Calculated properties

Hf5ZrVSb2 [Amm2] by DFT (PBEsol) => density of states within about 0.4 eV of the Fermi level 0.780 states/eV per atom, shear modulus (Hill average) 46.16 GPa, Young's modulus (Hill average) 122.8 GPa, highest zone-centre vibration of the computed cell 280.3 cm⁻¹, energy of mixing from Zr6VSb2 and Hf6VSb2 in the P-62m structure 9.835 meV/atom, Poisson's ratio (Hill average) 0.330